First-principles data

| compound | symmetry | method | remark | energy of H2O's fragments side by side in the try's functional [eV] |
|---|---|---|---|---|
| tetragonal strontium gallium oxide Sr₃Ga₂O₆(001) surface | I4/mmm, #139 | DFT (r2SCAN) | on (001), O next to Sr, H to O | -0.66 |